Within RPBE at r²SCAN's lattice, the point defect C(O) in ordered Hf0.5Zr0.5O2 (space group Pc) (C1-symmetry defect of charge -2 at a 4-fold coordinated oxygen site, polar orthorhombic structure with alternating (001) layers of hafnium and zirconium) is found to have an interatomic distance d_C–Hf from the defect C, averaged over 2 adjacent Hf atoms of 2.118 Å.